[r2SCAN] monoclinic TaNbO5 [P2/m, #10] (remark: doubtful): average electron effective mass = 0.72 m0
[PBEsol] hexagonal TiSiC2 [P63mc, #186], +1.5% (0001) biaxial strain: average electron effective mass = 0.39 m0
[PBE] rhombohedral GeSi2N4 [R3m, #160], uniaxial strain ∥ [1-100]: -2.4%: average electron effective mass = 0.37 m0
[LDA] orthorhombic Al3PAs2 [Imm2, #44], +2% [010] uniaxial strain, lateral dimensions fixed: average electron effective mass = 0.35 m0
[rSCAN] orthorhombic ordered Ga0.4Al0.6As0.2Sb0.8 [Imm2, #44]: average electron effective mass = 0.16 m0
[PBE] cubic AlGe2TaO6 [Fm-3m, #225]: average electron effective mass = 0.28 m0
[GFN1-xTB (tight binding)] monoclinic ordered Si0.5Ge0.5 [P21/m, #11], -1.2% (001) biaxial strain (remark: doubtful: the gap is so narrow that the bands may be inverted): average electron effective mass = 0.41 m0
[PBEsol] W3S5Se, sheet, +2.25% uniaxial strain along a shortest lattice vector, other dimensions held: average electron effective mass = 0.30 m0